Simulation summary

[scalar-relativistic CCSD(T)] an isolated pair of neutral C and Sb atoms, lowest electronic state found, relative to the separate atoms (remark: not checked against measurements): interatomic potential energy U(r) at r = 0.2 Å = 5879.6 eV, interatomic potential energy U(r) at r = 0.25 Å = 3665.8 eV, interatomic potential energy U(r) at r = 0.3 Å = 2406.9 eV, interatomic potential energy U(r) at r = 0.35 Å = 1663.6 eV, interatomic potential energy U(r) at r = 0.4 Å = 1200.5 eV, interatomic potential energy U(r) at r = 0.45 Å = 887.5 eV
[scalar-relativistic MP2] isolated neutral Y–Pb atom pair, lowest potential curve found, separated-atom asymptote set to zero (remark: not checked against measurements; lacks spin-orbit coupling, which matters here): interatomic potential energy U(r) at r = 1.8 Å = 11.96 eV, interatomic potential energy U(r) at r = 2 Å = 4.517 eV, interatomic potential energy U(r) at r = 2.2 Å = 1.050 eV, interatomic potential energy U(r) at r = 2.4 Å = -0.186 eV, interatomic potential energy U(r) at r = 2.6 Å = -1.273 eV
[scalar-relativistic PBE0] an isolated pair of neutral Na and Kr atoms, lowest electronic state found, relative to the separate atoms (remark: not checked against measurements): interatomic potential energy U(r) at r = 1.1 Å = 53.49 eV, interatomic potential energy U(r) at r = 1.2 Å = 38.51 eV, interatomic potential energy U(r) at r = 1.3 Å = 27.82 eV, interatomic potential energy U(r) at r = 1.4 Å = 19.96 eV, interatomic potential energy U(r) at r = 1.5 Å = 14.19 eV, interatomic potential energy U(r) at r = 1.6 Å = 10.02 eV
[scalar-relativistic MP2] an isolated pair of neutral He and Al atoms, lowest electronic state found, relative to the separate atoms (remark: not checked against measurements): interatomic potential energy U(r) at r = 0.25 Å = 429.8 eV, interatomic potential energy U(r) at r = 0.3 Å = 301.8 eV, interatomic potential energy U(r) at r = 0.35 Å = 224.7 eV, interatomic potential energy U(r) at r = 0.4 Å = 174.1 eV, interatomic potential energy U(r) at r = 0.45 Å = 137.1 eV, interatomic potential energy U(r) at r = 0.5 Å = 108.0 eV